Calculated properties

With RPBE + a Boltzmann size-effect model, we obtain for LuIr3B2 (space group P6/mmm, No. 191) ((10-10) top surface, current along [0001], single crystal with fully diffuse surfaces) (remark: not checked against measurements; its bulk resistivity comes from a calculation that missed its lab check; the phonons aren't converged; the lattice has imaginary phonons at 295 K in one or more functionals) a thin-film resistivity at 295 K (5 nm thick) of 32.3 μΩ cm, a thin-film resistivity at 295 K (10 nm thick) of 30.4 μΩ cm and a thin-film resistivity at 295 K (20 nm thick) of 29.5 μΩ cm.
With PBEsol + a Boltzmann size-effect model, we obtain for Ni2ScAl (space group Fm-3m, No. 225) (averaged over orientations, single crystal with fully diffuse surfaces) (remark: not checked against measurements; its bulk resistivity comes from a calculation that missed its lab check) a thin-film resistivity at 295 K (5 nm thick) of 23.3 μΩ cm, a thin-film resistivity at 295 K (10 nm thick) of 17.8 μΩ cm, a thin-film resistivity at 295 K (20 nm thick) of 15.2 μΩ cm and a thin-film resistivity at 295 K (50 nm thick) of 13.7 μΩ cm.
Calculations on PdAl2 (space group Fm-3m, No. 225) (averaged over orientations, single crystal with fully diffuse surfaces) with r2SCAN + a Boltzmann size-effect model (remark: not checked against measurements; its bulk resistivity comes from a calculation that missed its lab check) yield a thin-film resistivity at 295 K (5 nm thick) of 13.6 μΩ cm, a thin-film resistivity at 295 K (10 nm thick) of 10.0 μΩ cm, a thin-film resistivity at 295 K (20 nm thick) of 8.12 μΩ cm and a thin-film resistivity at 295 K (50 nm thick) of 6.95 μΩ cm.
With r2SCAN + a Boltzmann size-effect model, we obtain for gamma-TiCu (space group P4/nmm, No. 129) ((111) top surface, current along [1-10], single crystal with fully diffuse surfaces) (remark: not checked against measurements; its bulk resistivity comes from a calculation that missed its lab check) a thin-film resistivity at 295 K (5 nm thick) of 24.0 μΩ cm, a thin-film resistivity at 295 K (10 nm thick) of 20.2 μΩ cm and a thin-film resistivity at 295 K (20 nm thick) of 18.1 μΩ cm.
With r2SCAN + a Boltzmann size-effect model, we obtain for YAu2 (space group I4/mmm, No. 139) ((001) top surface, current in that plane and perpendicular to [100], single crystal with fully diffuse surfaces) (remark: not checked against measurements; its bulk resistivity comes from a calculation that missed its lab check) a thin-film resistivity at 295 K (5 nm thick) of 23.9 μΩ cm, a thin-film resistivity at 295 K (10 nm thick) of 18.5 μΩ cm and a thin-film resistivity at 295 K (20 nm thick) of 15.4 μΩ cm.
With r2SCAN + a Boltzmann size-effect model, we obtain for MgAg2In (space group Fm-3m, No. 225) (averaged over orientations, single crystal with fully diffuse surfaces) (remark: not checked against measurements; its bulk resistivity comes from a calculation that missed its lab check; the lattice has imaginary phonons at 295 K in one or more functionals) a thin-film resistivity at 295 K (5 nm thick) of 17.0 μΩ cm, a thin-film resistivity at 295 K (10 nm thick) of 11.9 μΩ cm, a thin-film resistivity at 295 K (20 nm thick) of 9.05 μΩ cm and a thin-film resistivity at 295 K (50 nm thick) of 7.20 μΩ cm.
Calculations on Al2Y (space group Fd-3m) ((110) top surface, current along [1-10], single crystal with fully diffuse surfaces) with r2SCAN + a Boltzmann size-effect model (remark: not checked against measurements; its bulk resistivity comes from a calculation that missed its lab check) yield a thin-film resistivity at 295 K (5 nm thick) of 44.9 μΩ cm, a thin-film resistivity at 295 K (10 nm thick) of 36.6 μΩ cm and a thin-film resistivity at 295 K (20 nm thick) of 32.2 μΩ cm.
Calculations on NiZnSb (space group F-43m) ((001) top surface, current in that plane and perpendicular to [110], single crystal with fully diffuse surfaces) with r2SCAN + a Boltzmann size-effect model (remark: not checked against measurements; its bulk resistivity comes from a calculation that missed its lab check) yield a thin-film resistivity at 295 K (5 nm thick) of 16.3 μΩ cm, a thin-film resistivity at 295 K (10 nm thick) of 12.3 μΩ cm and a thin-film resistivity at 295 K (20 nm thick) of 10.0 μΩ cm.
With r2SCAN + a Boltzmann size-effect model, we obtain for Ca2Pd3Ge (space group R-3m) ((10-11) top surface, current in that plane and perpendicular to [01-1-1], single crystal with fully diffuse surfaces) (remark: not checked against measurements; its bulk resistivity comes from a calculation that missed its lab check) a thin-film resistivity at 295 K (5 nm thick) of 33.9 μΩ cm, a thin-film resistivity at 295 K (10 nm thick) of 25.1 μΩ cm and a thin-film resistivity at 295 K (20 nm thick) of 20.3 μΩ cm.
Calculations on beta-MoB ((011) top surface, current along [100], single crystal with fully diffuse surfaces) with r2SCAN + a Boltzmann size-effect model (remark: not checked against measurements; its bulk resistivity comes from a calculation that missed its lab check) yield a thin-film resistivity at 295 K (5 nm thick) of 28.6 μΩ cm, a thin-film resistivity at 295 K (10 nm thick) of 22.4 μΩ cm and a thin-film resistivity at 295 K (20 nm thick) of 19.1 μΩ cm.
With r2SCAN + a Boltzmann size-effect model, we obtain for CrB-type NiB ((100) top surface, current in that plane and perpendicular to [001], single crystal with fully diffuse surfaces) (remark: not checked against measurements; its bulk resistivity comes from a calculation that missed its lab check) a thin-film resistivity at 295 K (5 nm thick) of 18.9 μΩ cm, a thin-film resistivity at 295 K (10 nm thick) of 14.4 μΩ cm and a thin-film resistivity at 295 K (20 nm thick) of 12.0 μΩ cm.
With r2SCAN + a Boltzmann size-effect model, we obtain for hexagonal VB2 ((11-20) top surface, current in that plane and perpendicular to [0001], single crystal with fully diffuse surfaces) (remark: not checked against measurements; its bulk resistivity comes from a calculation that missed its lab check) a thin-film resistivity at 295 K (5 nm thick) of 16.0 μΩ cm, a thin-film resistivity at 295 K (10 nm thick) of 12.5 μΩ cm and a thin-film resistivity at 295 K (20 nm thick) of 10.6 μΩ cm.
Calculations on ScOs2 (space group P63/mmc) (averaged over orientations, single crystal with fully diffuse surfaces) with PBEsol + a Boltzmann size-effect model (remark: not checked against measurements; its bulk resistivity comes from a calculation that missed its lab check; the mean free path is too short for Boltzmann transport to be reliable) yield a thin-film resistivity at 295 K (5 nm thick) of 82.2 μΩ cm, a thin-film resistivity at 295 K (10 nm thick) of 75.1 μΩ cm, a thin-film resistivity at 295 K (20 nm thick) of 71.7 μΩ cm and a thin-film resistivity at 295 K (50 nm thick) of 69.9 μΩ cm.
With r2SCAN + a Boltzmann size-effect model, we obtain for Rh2Si (space group Pnma, No. 62) ((110) top surface, current in that plane and perpendicular to [1-10], single crystal with fully diffuse surfaces) (remark: not checked against measurements; its bulk resistivity comes from a calculation that missed its lab check) a thin-film resistivity at 295 K (5 nm thick) of 51.4 μΩ cm, a thin-film resistivity at 295 K (10 nm thick) of 46.6 μΩ cm and a thin-film resistivity at 295 K (20 nm thick) of 44.3 μΩ cm.
With r2SCAN + a Boltzmann size-effect model, we obtain for Ga (space group Cmcm, No. 63) ((011) top surface, current along [100], single crystal with fully diffuse surfaces) (remark: the lattice has imaginary phonons at 295 K in one or more functionals) a thin-film resistivity at 295 K (5 nm thick) of 18.8 μΩ cm, a thin-film resistivity at 295 K (10 nm thick) of 15.7 μΩ cm and a thin-film resistivity at 295 K (20 nm thick) of 14.0 μΩ cm.
With r2SCAN + a Boltzmann size-effect model, we obtain for D011 Al3Ni ((100) top surface, current in that plane and perpendicular to [001], single crystal with fully diffuse surfaces) (remark: not checked against measurements; its bulk resistivity comes from a calculation that missed its lab check) a thin-film resistivity at 295 K (5 nm thick) of 21.5 μΩ cm, a thin-film resistivity at 295 K (10 nm thick) of 17.0 μΩ cm and a thin-film resistivity at 295 K (20 nm thick) of 14.6 μΩ cm.